DFT results

formula, space group, case, method, result
Lu3P2Se, No. 164, (10-12) face, r2SCAN, electron work function 2.95 eV
Sr2Ag2ZrS5, C2/m, -, "HSE06 with spin-orbit coupling where it matters, averaged at 300 K, over all directions", average hole effective mass (HSE06) 0.59 m_0